Calculated properties

We ran DFT-r2SCAN on the complex formed by interstitial O and interstitial O in beta-N4Si3 (charge -1, C1 symmetry, atom: the defect's O with the shorter distance to its nearest Si, with 2 Si as neighbours) and found that its single-atom spring constant k_max along the stiffest direction with all other atoms clamped is 40.8 eV/Å², its middle eigenvalue of the on-site force-constant matrix with all other atoms held fixed is 15.3 eV/Å² and its on-site force constant along the softest direction (all other atoms fixed) is 11.6 eV/Å².
When interstitial C in monoclinic HfO2 (charge +2, C1 symmetry, atom: the defect's C, with 2 O and 2 Hf as neighbours) is calculated with DFT-r2SCAN, the single-atom spring constant k_max along the stiffest direction with all other atoms clamped is 50.3 eV/Å², the middle eigenvalue of the on-site force-constant matrix with all other atoms held fixed is 41.8 eV/Å² and the on-site force constant along the softest direction (all other atoms fixed) is 14.2 eV/Å².
When the complex formed by a C substitutional and a Sb substitutional in diamond cubic Si (charge 0, C3v symmetry, atom: the defect's C, with 3 Si as neighbours) is calculated with DFT-r2SCAN, the single-atom spring constant k_max along the stiffest direction with all other atoms clamped is 17.4 eV/Å², the middle eigenvalue of the on-site force-constant matrix with all other atoms held fixed is 16.8 eV/Å² and the on-site force constant along the softest direction (all other atoms fixed) is 3.34 eV/Å².
We ran DFT-r2SCAN on the complex formed by a P atom occupying a Si lattice site and a S atom occupying an O lattice site in α-quartz O2Si (P3221) (charge -1, C1 symmetry, atom: the defect's P, with 3 O as neighbours) (remark: further local modes may be missing) and found that its single-atom spring constant k_max along the stiffest direction with all other atoms clamped is 32.4 eV/Å², its middle eigenvalue of the on-site force-constant matrix with all other atoms held fixed is 25.9 eV/Å² and its on-site force constant along the softest direction (all other atoms fixed) is 23.4 eV/Å².
We ran DFT-r2SCAN on a C interstitial in 4H-CSi (4H polytype, charge -1, Cs symmetry, atom: the defect's C, with 1 C and 3 Si as neighbours) and found that its single-atom spring constant k_max along the stiffest direction with all other atoms clamped is 41.0 eV/Å², its middle eigenvalue of the on-site force-constant matrix with all other atoms held fixed is 38.0 eV/Å² and its on-site force constant along the softest direction (all other atoms fixed) is 14.6 eV/Å².
We ran DFT-r2SCAN on the complex formed by a F atom occupying an O lattice site and a N atom occupying an O lattice site in alpha-Al2O3 (R-3c) (charge 0, C1 symmetry, atom: the defect's F, with 4 Al as neighbours) and found that its single-atom spring constant k_max along the stiffest direction with all other atoms clamped is 13.8 eV/Å², its middle eigenvalue of the on-site force-constant matrix with all other atoms held fixed is 9.26 eV/Å² and its on-site force constant along the softest direction (all other atoms fixed) is 5.89 eV/Å².